Calculated properties

polar orthorhombic (Pca21) HfO₂ with Ta on 6.25% of the cation sites and N on 3.12% of the anion sites, fully relaxed Hf₃₀Ta₂O₆₂N₂ supercell, one special quasi-random structure; GGA-PBEsol (remark: not checked against measurements); Hill-averaged bulk modulus 221 GPa; modulus of rigidity (Hill average) 114 GPa
polar o-Hf₀.₅Zr₀.₅O₂ with 18.8% of the cations replaced by Ti, fully relaxed Hf₁₃Zr₁₃Ti₆O₆₄ supercell, one special quasi-random structure; GGA-PBEsol (remark: not checked against measurements; uncertain, as one strain is very soft); Hill-averaged bulk modulus 151 GPa; modulus of rigidity (Hill average) 93 GPa
polar orthorhombic (Pca21) HfO2 with Te on 6.25% of the cation sites, stress-free, one quasi-random Hf30Te2O64 cell; GGA-PBEsol (remark: not checked against measurements); Hill-averaged bulk modulus 212 GPa; modulus of rigidity (Hill average) 108 GPa
polar orthorhombic (Pca21) HfO2 with Si on 3.12% of the cation sites, stress-free, one quasi-random Hf31SiO64 cell; r²SCAN (remark: not checked against measurements); Hill-averaged bulk modulus 196 GPa; modulus of rigidity (Hill average) 104 GPa
P21/c-phase HfO₂ doped with tin (6.25% of cations) and containing uncompensated oxygen vacancies (3.12% of oxygen sites), fully relaxed Hf₃₀Sn₂O₆₂ supercell, one special quasi-random structure; r2SCAN+rVV10 (remark: not checked against measurements); Hill-averaged bulk modulus 179 GPa; modulus of rigidity (Hill average) 96 GPa
P42/nmc tetragonal Hf₀.₅Zr₀.₅O₂ containing 12.5% lanthanum and 6.25% tungsten on the metal sites, fully relaxed Hf₁₃Zr₁₃La₄W₂O₆₄ supercell, one special quasi-random structure; r2SCAN+rVV10 (remark: not checked against measurements; the tetragonal cell is distorted, and is tetragonal only on average); Hill-averaged bulk modulus 143 GPa; modulus of rigidity (Hill average) 58 GPa
polar orthorhombic (Pca21) HfO₂ with Al on 12.5% of the cation sites and F on 6.25% of the anion sites, fully relaxed Hf₂₈Al₄O₆₀F₄ supercell, one special quasi-random structure; r²SCAN (remark: not checked against measurements; a more distorted form of the stress-free polar phase is lower; uncertain, as one strain is very soft); Hill-averaged bulk modulus 159 GPa; modulus of rigidity (Hill average) 87 GPa
Dy-substituted polar orthorhombic ZrO₂ with Dy on 6.25% of cation sites and 1.56% of the O sites vacant to compensate it, fully relaxed Zr₃₀Dy₂O₆₃ supercell, one special quasi-random structure; r²SCAN (remark: not checked against measurements); Hill-averaged bulk modulus 200 GPa; modulus of rigidity (Hill average) 97 GPa